DFT results

## AlF3, recoiling F atom, α-AlF3 structure, bonded to 2 Al, 176-atom cell at 0 K, kicked along [0.76 0.24 -1 0.91], 28° from pointing at a bonded neighbour, on a line that passes 0.7 Å from the F atom 5.0 Å ahead, one trajectory after a recoil of 46.9 eV
DFT-r2SCAN results
remark: not checked against measurements
energy stored in the relaxed damage: 5.55 eV